PBE+D3(BJ) run on ordered Zr0.5Ti0.5Se2 [P2/m], under biaxial strain of -1.5% in the (100) plane finished: lattice constant a = 5.972 Å, lattice constant b = 3.559 Å, lattice constant c = 6.171 Å, density = 5.760 g/cm³, mean distance to the nearest neighbour = 2.576 Å, shortest distance from Zr to its first shell of neighbours = 2.648 Å
DFT-PBE run on BST50 [Amm2], ε_[010] = +3%, uniaxial finished: lattice constant a = 3.940 Å, lattice constant b = 8.157 Å, lattice constant c = 8.089 Å, density = 5.324 g/cm³, mean distance to the nearest neighbour = 2.091 Å, shortest distance from Ba to its first shell of neighbours = 2.805 Å
DFT-PBEsol run on InGaTe2 [I222] finished: lattice constant a = 6.829 Å, lattice constant b = 8.106 Å, lattice constant c = 8.150 Å, density = 6.474 g/cm³, mean distance to the nearest neighbour = 2.861 Å, shortest distance from In to its first shell of neighbours = 2.810 Å
DFT-PBE run on MnGe4Se2Te3 [I4mm] finished: lattice constant a = 4.130 Å, lattice constant c = 29.43 Å, density = 5.863 g/cm³, mean distance to the nearest neighbour = 2.791 Å, shortest distance from Ge to its first shell of neighbours = 2.630 Å, longest distance from Ge to its first shell of neighbours = 3.289 Å